First-principles data

germanium, B–N defect pair (B_{Ge}–N_{Ge}), total magnetic moment 0 μB for q = 0 and 1 μB for q = -1 | HSE06 + one-dimensional multiphonon theory (remark: the pair isn't bound at some charges; from an extrapolated curve; other routes probably dominate; such values missed their lab check badly, and real capture can be far faster) | direct multiphonon capture cross-section at 300 K (electron capture at charge 0) 2.4e-15 cm² | direct multiphonon capture cross-section at 150 K (electron capture at charge 0) 9.7e-16 cm² | direct multiphonon capture cross-section at 450 K (electron capture at charge 0) 4.3e-15 cm² | direct multiphonon capture coefficient at 300 K (electron capture at charge 0) 6e-08 cm³/s | activation energy of the capture cross-section near 300 K (electron capture at charge 0) 0.04 eV | direct multiphonon capture cross-section at 300 K (hole capture at charge -1) 7.6e-21 cm²